{"formula": "KPb2Cl5", "sg": "P21/c", "xc": "vdW-DF2", "C33 [GPa]": 37.0, "C44 [GPa]": 11.6, "C66 [GPa]": 13.0}
{"formula": "BiPS4", "sg": "Ibca", "case": "on the r2SCAN+rVV10 structure", "xc": "B3LYP", "calculated minimum direct band gap [eV]": 2.69}
{"formula": "LBO (LiB3O5)", "sg": "Pna2_1", "experimental value": "optical gap = 8.0 eV (single crystal, absorption edge at 155 nm)", "xc": "optB88-vdW", "calculated Eg [eV]": 6.47}
{"formula": "gamma-Ge3N4", "experimental value": "bulk modulus = 296 GPa (γ)", "xc": "BLYP", "bulk modulus B0 [GPa]": 185}